r2SCAN+rVV10 gives Bi2HgO4 (bismuth mercury oxide) (C2/m) a shortest Hg–O bond length of 2.00 angstrom and a shortest Bi–O bond length of 2.14 angstrom. r2SCAN gives SmRuGe (samarium ruthenium germanide) (Pnma) a shortest Ru–Ge bond length of 2.50 angstrom and a shortest Sm–Ru bond length of 2.97 angstrom. r2SCAN gives intermetallic Pd3Au4Bi (Immm) a smallest gold–gold separation d_min of 2.74 angstrom, a shortest Pd–Bi bond length of 2.82 angstrom and a shortest Pd–Au bond length of 2.83 angstrom. r2SCAN+rVV10 predicts that LaBiSe (lanthanum bismuth selenide) (I4/mmm) has a shortest La–Se bond length of 3.03 angstrom and a smallest bismuth–bismuth separation d_min of 3.07 angstrom.